First-principles data

Crystal & Space group & Theory & Result \\
\hline
Ag2YCl5 & C2/c & r2SCAN+rVV10 & electron effective mass along [010] 0.40 mₑ; effective electron mass at 7° to the [101] direction 0.41 mₑ; effective electron mass at 9° to the [10−1] direction 0.56 mₑ \\
C26H28CoN6O8 & P-1 & r2SCAN+rVV10 & electron effective mass for density of states calculations 5.0 mₑ; N_C (300 K) 2.8e+20 cm⁻³; separation between the lowest conduction band and the next one of the same spin 0.00 eV; exchange splitting between the conduction band minima of the two spin channels 0.06 eV; m_h* (DOS) 11 mₑ; effective density of states at the valence band edge at 300 K 9.2e+20 cm⁻³ \\